DFT results

With r2SCAN, we obtain for a H interstitial (H_i) in orthorhombic LaYNi3 [Aem2] an Eb of one added H atom of 0.48 eV, a ΔV on adding one H atom of 2.2 Å^3 and a ΔM_tot of the cell on adding one H atom of 0.00 μB.
Calculations on orthorhombic KBaAg5Al5 [Amm2] with r2SCAN yield a V/N of 22 Å3/atom.